AlSe (Cm) by B1WC => calculated band gap 1.93 eV
B19 IrW, (110) slab, 10.5 Å film by vdW-DF3-opt1 (remark: doubtful: it includes the strain energy of another functional's geometry) => surface energy 3.64 J/m²
Sn₂TaSSe₅ (No. 156), Pb substituting for Sn (next to 6 Se), 1 in 8 by HSE06+D3(BJ) => density of states within about 0.4 eV of the Fermi level 0.197 states/eV per atom
iron aluminum germanide FeAlGe (No. 129) by GGA-PBEsol => formation energy -0.30 eV per atom
ordered Cs₀.₅K₀.₅ZnAs (No. 164) by PET-MAD-S 1.6 (machine-learned potential) => bulk modulus 35 GPa
Cu₂MgSiSe₃Te (No. 8), (010) slab, 16.3 Å film by HISS => ionization energy 6.43 eV
In3Au (Fm-3m) by WC (remark: doubtful: the cell and its end members may not have kept one structure) => energy of mixing from Au and In in the Im-3m structure -6.943 meV/atom
MnAl₆ intermetallic (No. 63), Mo substituting for Mn, 1 in 4 by GGA-PBEsol => density of states within about 0.4 eV of the Fermi level 0.375 states/eV per atom
Ti₄CO (No. 109) by r2SCAN+D3(BJ) (remark: doubtful: it includes the strain energy of another functional's geometry) => formation energy -1.44 eV per atom
titanium aluminum phosphide Ti₆Al₂P (No. 189), neutral missing Ti atom (14-fold site), 54-atom cell, from the pure elements by HSE (remark: doubtful: it includes the strain energy of another functional's geometry) => formation energy 3.12 eV
potassium phosphide K₂P₃ (No. 70), Sr substituting for K (8-fold site), 1 in 16 by r²SCAN (remark: doubtful) => net spin moment of the cell 0.331 μB, largest spin moment on one atom 0.019 μB
Ba₅Ga intermetallic (No. 123), (110) slab, 11.7 Å film by GGA-PBEsol => density of states within about 0.2 eV of the Fermi level 1.617 states/eV per atom
strontium phosphide Sr₂P (No. 166), (112̄0) slab, 4.5 Å film by r²SCAN => surface energy 0.58 J/m²
MgTiTa intermetallic (No. 129), Al substituting for Mg, 5.56% Al by r²SCAN => density of states within about 0.4 eV of the Fermi level 0.886 states/eV per atom
TaW₂Mo intermetallic (No. 216) by EAM (force field) => lowest optical phonon at the zone centre (negative if imaginary) 164.2 cm⁻¹
sodium cadmium tin sulfide Na₂CdSnS₄ (No. 82), (100) slab, 12.9 Å film by GGA-PBEsol => surface energy 0.34 J/m²
AlB2N3 (P63mc), Si substituting for Al, 25% Si by rSCAN => net spin moment of the cell 1 μB, largest spin moment on one atom 0.171 μB
Pt₅Cu₇ intermetallic (No. 12), (010) slab, 4.0 Å film by r²SCAN => calculated band gap 0.00 eV
aluminium selenide (No. 156), isolated sheet, 1 layer by sX-LDA (remark: doubtful) => electron affinity 5.31 eV
YCu2Sb2S2O4 (I4/mmm), neutral Sb-on-Cu antisite, 44-atom cell by DFT-LDA => density of states within about 0.4 eV of the Fermi level 0.214 states/eV per atom
strontium phosphide (No. 164), (101̄0) slab, 8.8 Å film by mBEEF => calculated smallest direct gap 0.199 eV
iron nickel boride Fe₂NiB₂ (No. 127), Li substituting for Ni, 1 in 8 by PBEsol+DMFT => largest lasting moment of a d shell in the paramagnet 0.794 μB, largest instantaneous moment of a d shell 1.877 μB
zirconium tantalum carbide Zr₃Ta₄C₇ (No. 1), neutral missing Ta atom (site 3 of 4), 42-atom cell, from the pure elements by DFT-LDA (remark: doubtful: it includes the strain energy of another functional's geometry) => formation energy 6.44 eV
Al₂Si₂O₇ (No. 12), (010) slab, 12.2 Å film by WC => electron affinity 2.85 eV
mercury(II) fluoride (No. 225), (110) slab, 15.7 Å film by HSE => electron affinity 5.63 eV
B2 RuAl (Pm-3m), Re substituting for Al, 1 in 16 by AM05 => density of states within about 0.4 eV of the Fermi level 0.688 states/eV per atom
Ta₃CSe₃ (No. 148), isolated sheet, 2 layers by r2SCAN+D3(BJ) => cleavage energy 0.55 J/m²
Ta₃FeIr₄ intermetallic (No. 65) by r²SCAN => density of states within about 0.4 eV of the Fermi level 0.473 states/eV per atom, spin polarisation near the Fermi level 11.97 %, largest spin moment on one atom 2.462 μB
TaPtSi (F-43m) by GGA-PBEsol => density of states within about 0.4 eV of the Fermi level 1.014 states/eV per atom
hafnium tin sulfide HfSnS₄ (No. 26), isolated sheet, 2 layers by rVV10 => cleavage energy 0.36 J/m²
HfPtS2Se2 (P3m1), neutral S-on-Se antisite (next to 3 Hf), 24-atom cell by r2SCAN+D3(BJ) => mean outward shift of the defect site's first shell of neighbours -0.021 Å, largest shift of a host atom 0.021 Å
Pd₃In intermetallic (No. 221), Sr substituting for In, 1 in 8 by GGA-PBEsol => density of states within about 0.4 eV of the Fermi level 0.738 states/eV per atom